Calculated properties

wurtzite AlN (P6_3mc), boron substituting for aluminum neighboring a vacancy on the aluminum sublattice, charge 0, spin 3/2, about C1 symmetry, nucleus: Al with 4 N at 1.87 to 1.93 Å, 1.93 Å from the atom with the most spin
functional: r2SCAN on HSE06 geometries
remark: the isotropic part lacks core polarization
isotropic ²⁷Al hyperfine coupling a: -9.20 MHz
axial ²⁷Al hyperfine coupling b (A∥ = a + 2b): 0.15 MHz

α-Al2O3 (R-3c), magnesium substituting for aluminum neighboring the hydrogen interstitial, charge -1, spin 1/2, about C3 symmetry, nucleus: Al with 6 O at 1.88 to 1.97 Å and 1 H at 1.91 Å, 1.91 Å from the atom with the most spin
functional: PBEsol on HSE06 geometries
remark: this charge is never the stable one; the isotropic part lacks core polarization
isotropic ²⁷Al hyperfine coupling a: -17.1 MHz
axial ²⁷Al hyperfine coupling b (A∥ = a + 2b): 3.42 MHz